Compound; Symmetry; Case; Method; Electron band mass [m0]
InAlO3; C2/m; +1.5% uniaxial strain along [001]; GGA-PBEsol; 0.28